Simulation summary

## Cl₇Cs₂Cu (space group I4/mmm, no. 139)
r2SCAN+rVV10 results
energy above hull (E_hull): 0.0 meV/atom
E_coh per atom: 2.79 eV per atom
crystal density: 3.37 g/cc

## Br₆Rb₂Ru (space group Fm3̄m, no. 225)
r2SCAN+rVV10 results
electron DOS effective mass: 2.0 m0
conduction band effective density of states Nc at room temperature: 7.2e+19 cm^-3
gap to the next-higher conduction band in the same spin channel: 0.00 eV
energy separation to the opposite-spin conduction band minimum: 0.88 eV
hole effective mass: 3.3 m0
mdh*: 5.6 m0

## Ga₂Ni₃Pt₃ (space group Pmmm, no. 47)
r2SCAN meta-GGA results
orbital-resolved DOS at EF for Ni 3d (eV⁻¹ per Ni atom): 0.63
orbital-resolved DOS at EF for Pt 5d (eV⁻¹ per Pt atom): 0.28
orbital-resolved DOS at EF for Ga 4s (eV⁻¹ per Ga atom): 0.14
orbital-resolved DOS at EF for Ga 4p (eV⁻¹ per Ga atom): 0.13

## CaPtAuSb2 (space group P21/m)
r2SCAN meta-GGA results
5p orbital population per Sb atom (occupied states): 3.7
Sb 5p-band center vs. EF (occupied states): -3.72 eV

## Sr2(HF2)(PF6)F2 (space group P-1)
r2SCAN shifted to the HSE06 gap results
n∞: 1.41
ion-clamped dielectric constant: 1.99
optical constant n at 589 nm: 1.42
long-wavelength Δn: 0.032
589 nm birefringence: 0.033
Abbe's number: 120

## H₂ILaO₂ (space group P2₁/m, no. 11)
r2SCAN meta-GGA results
electron DOS effective mass: 2.7 m0
conduction band effective density of states Nc at room temperature: 1.1e+20 cm^-3
energy of the next conduction band above the lowest one: 0.10 eV
hole effective mass: 1.4 m0
mdh*: 2.4 m0
effective valence band density of states (300 K): 9.5e+19 cm^-3

## GeLiOsTa (space group F4̄3m, no. 216)
r2SCAN meta-GGA results
cell volume per atom: 14.3 A^3/atom

## Au4In3Ga4 (space group Immm)
r2SCAN meta-GGA results
imaginary part of the dielectric constant due to interband transitions at 0.5 eV: 111
imaginary part of the dielectric constant due to interband transitions at 0.75 eV: 99
imaginary part of the dielectric constant due to interband transitions at 1 eV: 76
imaginary part of the dielectric constant due to interband transitions at 1.25 eV: 55
imaginary part of the dielectric constant due to interband transitions at 1.5 eV: 39
imaginary part of the dielectric constant due to interband transitions at 2 eV: 23